DFT results

We ran EAM (force field) on Ni9CuAg2 (C2/m) and found that its average volume per atom is 12 Å^3/atom.
We ran r²SCAN on rhombohedral MnPd3 (R-3m) and found that its lattice parameter a is 5.515 angstrom, its unit-cell edge length c is 6.760 angstrom, its ρ_calc is 10.47 g/cm3, its mean nearest-neighbour distance is 2.758 angstrom and its average distance between Mn and its 12 nearest neighbours is 2.758 angstrom.
When monoclinic Cs3KAuI2Cl (Pm) is calculated with r²SCAN, the lowest optical-branch frequency at the BZ center (negative for an imaginary mode) is 21.98 cm⁻¹, the one-third of the trace of the high-frequency dielectric tensor is 2.812 and the static refractive index n(0) averaged over directions is 1.677.
We ran PET-OMat-S (machine-learned potential) on monoclinic NbVSe5 (C2) and found that its K_0 is 48 GPa.
We ran HSE on monoclinic HgZnCdSe3 (Cc) (uniaxial strain ∥ [010]: +1%) and found that its computed VBM–CBM gap is 1.1 eV.
We ran N12 on tetragonal AuPd2Sn (P4/mmm) (remark: doubtful: it relaxed to a cell whose proportions differ from the given one's by over 8%) and found that its computed VBM–CBM gap is 0.0 eV.
When TaNi5 (Cmmm) is calculated with MACE-MPA-0 (machine-learned potential), the average volume per atom is 12 Å^3/atom.
We ran MACE-MPA-0+D3(BJ) (machine-learned potential) on trigonal Zr2Sn3S10 (P-3m1) and found that its ΔH_f is -1.0 eV/atom.
When monoclinic Cd3AsBr3 (Pm) is calculated with OFR2, the ΔH_f is -0.7 eV/atom.
When orthorhombic TaAlRu3 (Cmcm) is calculated with r²SCAN, the lowest optical-branch frequency at the BZ center (negative for an imaginary mode) is 74.56 cm⁻¹.
We ran GGA-PBEsol on La2Cu2GeSi (P4mm) and found that its ΔH_f is -0.6 eV/atom.
When orthorhombic Ir2RhAg (Pmm2) is calculated with HSE, the density of states N(E) averaged over approximately E_F ± 0.2 eV is 0.738 states/eV per atom and the mean Fermi speed is 4.668 10⁵ m/s.
When tetragonal ScAu2Si2 (I4/mmm) is calculated with vdW-DF-C09, the ΔH_f is -0.4 eV/atom.
We ran r²SCAN on hexagonal NbNiSn (P63/mmc) and found that its density of states N(E) averaged over approximately E_F ± 0.2 eV is 0.746 states/eV per atom, its polarization-averaged intraband plasma energy is 2.686 eV, its ab-plane unscreened plasma frequency is 2.357 eV, its ħω_p,c is 3.245 eV, its ρ × λ (directional average) is 19.40 10⁻¹⁶ Ω m² and its bulk resistivity × MFP, basal plane is 24.93 10⁻¹⁶ Ω m².
We ran r²SCAN on tetragonal ZrIr2Zn (P4/mmm) (under biaxial strain of -0.75% in the (110) plane) and found that its relative change in the (110) interplanar spacing is 0.601 %.
We ran GGA-PBEsol on tetragonal YGa4N5 (I4/m) and found that its ΔH_f is -0.4 eV/atom.
When Pt2Cu5Ni (I4/mmm) is calculated with r²SCAN, the computed VBM–CBM gap is 0.0 eV.
We ran r²SCAN on tetragonal TaNbCu3Al3 (P4mm) and found that its phonon-limited basal-plane resistivity at 300 K is 31.36 μΩ-cm, its c-axis resistivity due to electron-phonon scattering at 300 K is 70.45 μΩ-cm, its EPC constant λ is 0.407 and its electron mean free path at 300 K is 4.302 nm.
When orthorhombic Sr2PdGe (Amm2) is calculated with PET-MAD-S 1.6 (machine-learned potential), the K_0 is 45 GPa.
When tetragonal Rh2ZnGa (P4/mmm) is calculated with GGA-PBEsol, the lowest optical-branch frequency at the BZ center (negative for an imaginary mode) is 129.5 cm⁻¹.
When hexagonal Sc3Pb (P63/mmc) is calculated with r²SCAN, the average volume per atom is 24 Å^3/atom.
We ran r²SCAN on orthorhombic Cu2CdSiS2Te2 (Fmm2) and found that its lowest optical-branch frequency at the BZ center (negative for an imaginary mode) is 44.76 cm⁻¹, its average lattice thermal conductivity at 300 K is 2.532 W/m·K and its κ_l,avg (300 K, no isotope scattering) is 2.558 W/m·K.
When orthorhombic Ta2VN3 (Amm2) is calculated with OFR2, the density of states N(E) averaged over approximately E_F ± 0.2 eV is 0.083 states/eV per atom.
When rhombohedral Pb3MgS2Se2 (R-3m) is calculated with MACE-MPA-0 (machine-learned potential) (remark: without LO-TO splitting), the ω_max(Γ) is 253 cm⁻¹.
We ran LDA on Ag5SnSb (P4/mmm) and found that its average volume per atom is 19 Å^3/atom.
We ran r²SCAN on zinc silicate phase II (under 3 GPa) (remark: without LO-TO splitting) and found that its ω_max(Γ) is 944 cm⁻¹.
We ran HSE on monoclinic Ge2BiSbSe5 (Cm) (uniaxial strain ∥ [100]: +1%) and found that its computed VBM–CBM gap is 0.4 eV.
We ran LDA on orthorhombic ordered Cs2.5Na0.5H2F (Cmmm) and found that its average volume per atom is 25 Å^3/atom.
We ran WC on orthorhombic TaNbMn (Imma) and found that its magnetization M is 0.3 μ_B/atom.
We ran LDA on Si5C (P3m1) and found that its density of states N(E) averaged over approximately E_F ± 0.2 eV is 0.140 states/eV per atom.
We ran r²SCAN on monoclinic Pd2Pt2Al (C2/m) and found that its density of states N(E) averaged over approximately E_F ± 0.2 eV is 0.749 states/eV per atom, its G_VRH is 47.39 GPa, its Young's modulus (Voigt–Reuss–Hill average) is 132.4 GPa, its isotropic Poisson ratio (VRH) is 0.397, its polycrystalline longitudinal sound velocity is 4.423 km/s and its transverse acoustic velocity v_T in polycrystalline form is 1.829 km/s.
When rhombohedral Sc2PC (R-3m) (constrained to the Sc2PO lattice) is calculated with SCAN, the density of states N(E) averaged over approximately E_F ± 0.2 eV is 0.525 states/eV per atom and the mean Fermi speed is 5.095 10⁵ m/s.